First-principles data

When Ag2BeGeS4 (space group I-4) is calculated with r2SCAN meta-GGA, the volume per atom is 19.8 Å^3/atom.
We ran r2SCAN meta-GGA on the (11-1) face of Fe2LiI6 (space group C2/c) and found that its surface formation energy is 0.02 J/m².
We ran r2SCAN meta-GGA on Na2Mg(SO4)2 (space group P-3) and found that its volume per atom is 13.1 Å^3/atom.
When CaAl2Si2-type Mg2BaAs2 is calculated with diffusion Monte Carlo on cohesion (with LDA's fixed nodes, against r²SCAN), the DMC correction to E_coh is -0.10 eV per atom.
We ran HSE06 hybrid DFT on PdLi2Cl4 (space group Cmce) and found that its theoretical minimum direct band gap is 2.69 eV and its theoretical energy gap including spin-orbit interaction is 2.64 eV.
We ran r2SCAN meta-GGA on the (112) face of MnMoP (space group Pnma) and found that its surface formation energy is 1.58 J/m².
We ran G0W0@r²SCAN on orthorhombic YF3 (space group Pnma) and found that its theoretical direct–fundamental quasiparticle gap difference (G₀W₀, electron–hole interaction neglected) is 0.00 eV.
We ran r2SCAN meta-GGA on the (103) surface of YMn2GeSi (space group I4mm) and found that its surface formation energy is 1.14 J/m².
We ran r2SCAN meta-GGA on the (100) surface of TiO(SO4) (space group Pnma) and found that its ionization energy is 8.77 eV.
We ran r²SCAN+DMFT at 600 K with U = 8.5 eV, J = 0.93 eV and a fixed double counting on Pt2BaAs2 (space group P4/nmm) (u: 8.5, j: 0.93, double counting: fixed, bands: r2scan, kelvin: 600) and found that its percentage of magnetic-ion-derived states at the poorer edge of the DMFT gap Eg, reported as 0 if Eg is zero or set by a wide band is 0.00 %.
When VMnO4 (space group Cmcm) is calculated with r²SCAN+U, the bulk modulus is 104 GPa.
When K2AsS3 (space group C2/m) is calculated with r2SCAN meta-GGA, the net magnetization is 0.00 μ_B/atom.
When Ba3CrO6 (space group C2/m) is calculated with HSE06 hybrid DFT, the net magnetization is 0.00 μ_B/atom.
We ran PBEsol+DMFT at 600 K with a fixed double counting on NiCuSr2N2 (space group Pmmm) (double counting: fixed, bands: pbesol, kelvin: 600) and found that its percentage of magnetic-ion-derived states at the poorer edge of the DMFT gap Eg, reported as 0 if Eg is zero or set by a wide band is 0.00 %.
We ran r2SCAN meta-GGA on the (110) face of L12 InSc3 and found that its surface formation energy is 1.43 J/m².
We ran r2SCAN meta-GGA on Mn5Co6Si (space group Immm) and found that its net magnetization is 1.75 μ_B/atom.